When an O atom (bonded to 2 In and 1 Ga; to 2 In, 1 Ga and 1 Zn without the defect; 2.97 Å from the defect) at interstitial H (charge -1; as H on metal; nearest metals Zn at 1.8 Å, In at 1.9 Å, Zn at 2.7 Å, Ga at 2.7 Å and In at 2.8 Å) in InGaZnO₄ in a low-density amorphous state at 5.24 g/cm³ is calculated with DFT (r2SCAN) (remark: not checked against measurements; a learned potential made the glass; usually not the lowest form at this charge; includes a lasting rearrangement of the glass; without the cell's charged background, about 0.2 eV higher per unit of positive charge; with the core hole its sign may differ), the initial-state O 1s binding-energy shift (relative to its element's mean in the defect-free film) is 0.29 eV and the initial-state O 1s binding-energy shift (relative to the same atom without the defect) is -0.20 eV.